Computed values

cubic copper (Cu) (Fm-3m), Mg on Cu's site at the 1/2⟨110⟩ 60° dislocation, slip vector 1/2⟨110⟩ on (111), line sense along ⟨110⟩, one defect per 7.6 Å of dislocation length
functional: DFT (PBEsol)
distance between Mg and its closest neighboring atom in the bulk: 2.55 Å
Löwdin atomic charge on Mg (bulk): 0.94 e